* alpha-quartz SiO2, Zr_Si-As_Si pair, q = +1: r2SCAN meta-GGA Bader atomic charge at a single O site (distance to defect centre: 0.7 Å) -1.18 e, Bader atomic charge at a single O site (distance to defect centre: 2.3 Å) -1.33 e, Bader atomic charge at a single O site (distance to defect centre: 2.6 Å) -1.43 e, Bader atomic charge at a single O site (distance to defect centre: 2.8 Å) -1.33 e, Bader atomic charge at a single O site (distance to defect centre: 2.9 Å) -1.43 e, net Bader charge of one oxygen atom located 3.0 Å from the center of the defect, for the lower-valued of 2 kinds of site there -1.62 e
* non-crystalline HfO2 carrying 6.7 OH per nm² of surface, surface O atom (bonded to 2 H and Hf; donating an H bond to F, donating an H bond to O; 1.2 Å below the adsorbate-free surface's top heavy atom) beside intact adsorbed BF3, adsorbed at an areal density of 0.84/nm²: r2SCAN on r2SCAN+rVV10 geometries (remark: one small patch, and a learned potential made the glass; a bond of the surface opens) Bader charge on O in the ground state -1.38 e, Bader charge of O with the core hole (hole charge included) -0.89 e
* alpha-Al2O3 (R-3c, #167), point defect Ru_Al, q = -1: r2SCAN meta-GGA mean QTAIM charge q(O) of 6 atoms 2.1 Å from the centre of the defect -1.55 e, Bader atomic charge at a single Al site (distance to defect centre: 2.6 Å) 2.51 e, mean QTAIM charge q(Al) of 3 atoms 2.8 Å from the centre of the defect 2.51 e, mean QTAIM charge q(O) of 3 atoms 3.3 Å from the centre of the defect -1.67 e, mean QTAIM charge q(Al) of 3 atoms 3.3 Å from the centre of the defect 2.51 e, mean QTAIM charge q(Al) of 2 atoms 3.6 Å from the centre of the defect 2.51 e